Computed values

t-phase HfO2 (P42/nmc) doped with 12.5% V (cation-site basis) and 6.25% N (anion-site basis) (stress-free, one quasi-random Hf28V4O60N4 cell) was studied in r²SCAN+rVV10 (remark: the tetragonal cell is distorted, and is tetragonal only on average), where its average QTAIM atomic charge of O equals -1.34 e.